DFT results

At the r2SCANh level, ScY2GaN4 (space group R-3m) shows a calculated energy band gap of 1.57 eV. At the GGA-PBE level, hcp Co (space group P63/mmc) shows a net magnetic moment μ of 1.59 Bohr magnetons per atom. Measurements on it find a saturation moment per atom of 1.7 μB (0 K). At the GGA-PBE level, ordered Mg0.5Cd0.25Zn0.25Se0.5S0.5 (space group Cm, #8) (SL with (m, n) = (4, 4)) (remark: doubtful: it includes the strain energy of another functional's geometry) shows a formation enthalpy of -0.87 eV per atom. According to PBEsol+D3, a sheet of InGaSSe (two layers, turned 180°, Se over a hollow) has a bilayer binding energy of 0.307 J/m2.